Simulation summary

amorphous InGaZnO4 of low density (4.75 g/cm³), O atom (neighbours Ga at 1.90 Å (which has 4 O), In at 2.13 Å (5 O), In at 2.23 Å (6 O), In at 2.43 Å (6 O)), defect-free, quenched sample 8, rearranged to a lower form, 1 eV broadening, energy scale calibrated to ZnO's measured peak
functional: LAK with a full core hole on r2SCAN geometries
remark: not checked against measurements; a learned potential made the glass
O K-edge absorption cross section at the 1st of 3 peaks: 1.09 Mb
O K-edge absorption cross section at the 2nd of 3 peaks: 0.54 Mb
peak absorption cross section σ_peak at the oxygen K edge (3rd peak out of 3): 0.47 Mb